Computed values

Task: estimate the DFT-HSE06 result for Li substituting for In (LiIn) in Al₇InN₈ in Cm, No. 8 (alloy with ordered site occupancies).
Answer: distance from the Li atom to its nearest neighbour, N (charge -1) 1.93 Å, displacement of the Li atom from the lattice site (charge -1) 0.20 Å, distance from the Li atom to its nearest neighbour, N (charge -2) 1.99 Å and displacement of the Li atom from the lattice site (charge -2) 0.02 Å

Task: estimate the DD-RSH-CAM result for Li substituting for B (LiB) in h-BN.
Answer: distance from the Li atom to its nearest neighbour, N (charge +1) 1.95 Å and displacement of the Li atom from the lattice site (charge +1) 1.27 Å